Calculated properties

compound, space group, measured, method, total (electronic + ionic) dielectric constant
RbBa2Ta3O10, P4/mmm, -, r2SCANh, 28
orthorhombic scandium titanium oxide (Sc2TiO5), Cmcm, -, r2SCANh, 20
tetragonal copper zinc aluminum telluride (CuZn2AlTe4), I-42m, -, DFT-r2SCAN, 10
KInO2, R-3m, -, r2SCANh, 10
monoclinic bismuth scandate (BiScO3), C2/c, -, DFT-HSE06, 30
tetragonal BaAg2SiS4, I-42m, -, r2SCAN+rVV10, 10
monoclinic strontium zinc vanadium oxide (SrZnV2O7), P2_1/c, -, r2SCAN+U, 11
tetragonal lead zirconium oxide (PbZrO4), I4_1/a, -, PBE0, 84
Ruddlesden-Popper Ba2ZrO4, I4/mmm, -, r2SCANh, 33
rhombohedral CaHf(BO3)2, R-3, -, PBE0, 10
tetragonal silver zinc gallium sulfide (AgZnGaS3), I-42d, -, DFT-HSE06, 9
tetragonal Al2SbP, P-4m2, -, HSEsol, 11
rhombohedral Sr6CaHf(BO3)6, R-3, -, r2SCANh, 11
alpha-strontium metasilicate, C2/c, static permittivity 7 (approximate value), DFT-r2SCAN, 7
tetragonal barium hafnium oxide (Ba4Hf3O10), I4/mmm, -, PBE0, 32
tetragonal barium yttrium tantalate, -, "BaY0.5Ta0.5O3 (alloy, Fm-3m): static permittivity 33 (ceramic, microwave frequency)", r2SCAN0, 32
orthorhombic yttrium aluminum oxide (Y3AlO6), Cmc2_1, -, r2SCAN0, 12
tetragonal dysprosium niobate (DyNbO4), I4_1/amd, "DyNbO4 (C2/c): static permittivity 17.8 (ceramic, microwave frequency (GHz))", DFT-r2SCAN, 12
orthorhombic strontium magnesium phosphide (Sr2MgP2), Cmc2_1, -, HSEsol, 14
monoclinic AgCuMgSiS4, Pc, -, DFT-r2SCAN, 8
monoclinic Cu2HgSiTe3S, Cm, -, r2SCAN+rVV10, 16
pyrite-type MgTe2, Pa-3, -, r2SCAN0, 11
orthorhombic sodium gadolinium titanium oxide (NaGdTi2O6), Pmn2_1, -, "r2SCAN+U, with HSE06's ε∞", 84
SrAuO2, C2/m, -, PBE0, 13